First-principles data

LuNaO2 in #166 was studied in r2SCAN meta-GGA, where its density equals 7.31 g/cm³, its energy above competing phases equals -141 meV/atom and its cohesive energy equals 5.83 eV/atom.
Within r2SCAN+rVV10, AuGaO2 in #166 is found to have a density of 10.42 g/cm³ and a cohesive energy of 4.51 eV/atom.